DFT results

Task: estimate the PBE0-D3(BJ) result for the gas-phase reaction TeMe → Te + Me (remark: spin-orbit coupling is treated only roughly).
Answer: Te-L bond length in the reactant (L = leaving ligand, bound through C) 2.135 Å, total Wiberg-Mayer bond index to the leaving ligand 1.03, relaxed force constant of the bond that breaks 219 N/m, net Bader charge on the leaving group in the reactant -0.19 e and De to unrelaxed fragments 270 kJ mol⁻¹